[RPBE at r²SCAN's lattice] HfO2 [Pca21], N on O's site next to Si on Hf's site, charge +1, at a 3-fold site of O, C1 symmetry, local vibrational mode: the 3rd highest of 3 (remark: its lab check passed, but had no case like this; may lie within the host's longitudinal optical band): wave number within the harmonic approximation = 812 cm-1
[rev-vdW-DF2] amorphous InGaZnO4 with 6.9 OH/nm², band of the Si-H stretch of SiH2 bonded to two O (the lower in wavenumber of 2 such; one mode per cell) at the reacting site after the step O-H* + O-SiH3* → (O)2SiH2* + H2 (earlier: SiH3(NiPr2) binds at O-H and loses NiPr2 as HNiPr2), computational cell 1.2 nm² in area (remark: such values missed their lab check in r2SCAN+rVV10; one small patch, and a learned potential made the glass; the product may have lower forms): wave number (harmonic) = 2045 cm-1